First-principles data

| compound | system | method | remark | result |
|---|---|---|---|---|
| *H$_{2}$O → *OH + *H on Ru(0001) predosed with chlorine to 6.9 atoms nm⁻² | lateral cell area: 1.02 nm² | harmonic transition-state theory on r2SCAN+rVV10//rev-vdW-DF2 | the same calculation in rev-vdW-DF2 missed its lab check on clean surfaces' barriers | base-10 logarithm of the forward reaction rate constant in s⁻¹ at 200 °C 0.5; base-10 logarithm of the forward reaction rate constant in s⁻¹ at 300 °C 2.8; base-10 logarithm of the forward reaction rate constant in s⁻¹ at 400 °C 4.4; base-10 logarithm of the per-site reverse rate constant in s⁻¹ at 300 °C and unit coverages 7.4; log10 of the reactive sticking coefficient at 300 °C, neglecting site blocking by the layer -6.7 |
| ferroelectric Pca2_1 Hf$_{0.5}$Zr$_{0.5}$O$_{2}$(001) film sandwiched between Ta-terminated TaN(111) electrodes under short-circuit conditions | 8 cation planes thick, ordered alloy, rock-salt TaN strained to fit the film, abrupt single-domain model, polarization counted from cubic fluorite, with 1 O added for each outermost cation at its top interface, polarized toward the top interface, at the interface that the polarization points toward | r2SCAN+rVV10 | not checked against measurements; an electrode reconstructed; the film reconstructed here | distance between the film's outermost cation plane and the first electrode plane 2.84 Å; intralayer buckling of the electrode's 1st layer 0.35 Å; Bader charge summed over the near half of the electrode, per interface area 8.72 e/nm²; mean Bader charge q$_{Bader}$ of the film's outermost O -1.30 e; maximum height of the film's O atoms above its outermost cation plane 1.79 Å |
| Si dangling bond (backed by two N and one O) with the Si replaced by Sb, near the Si$_{2}$N$_{2}$O/Si(001) interface | 3.4 angstroms inside the Si$_{2}$N$_{2}$O (amorphous) from interface 2 | HSE06 hybrid DFT | one site in one model | total spin magnetization in charge state 0 0.00 μB; nearest-neighbor distance of the Sb atom, to O, charge state 0 2.014 Å; Q(Sb) from IAO analysis, charge state 0 1.39 e |
| amorphous Ga-Zn oxide (Ga:Zn = 2:1) | O atom (bonded to 2 Ga and 1 Zn; 2.54 Å from the defect) at an O vacancy with one H 3.5 Å away (charge -1; as H on metal; the missing O was bonded to 2 Ga and 1 Zn; the metals nearest to the vacant site are Ga at 1.3 Å, Ga at 1.8 Å, Zn at 2.1 Å, Ga at 3.2 Å and Ga at 3.5 Å) | HSE06 on r2SCAN geometries | such values missed their lab check; a learned potential made the glass; metals trap two of the electrons | C_Q(¹⁷O) 4.33 MHz |